LiY<sub>6</sub>Sc in No. 187; DFT (PBE); lowest Γ-point phonon frequency excluding acoustic modes (imaginary reported as negative): -26.00 cm⁻¹
Mg<sub>6</sub>S<sub>4</sub>SeTe in No. 156; AM05; electron band mass: 0.24 m0
NiCo<sub>2</sub>VSi<sub>2</sub> in No. 26, +2.4% biaxial strain in the (001) plane; DFT (PBE); cell volume per atom: 12 Å³/atom
Al<sub>3</sub>MgB<sub>8</sub> in No. 47; DFT (PBEsol); lowest Γ-point phonon frequency excluding acoustic modes (imaginary reported as negative): 223.8 cm⁻¹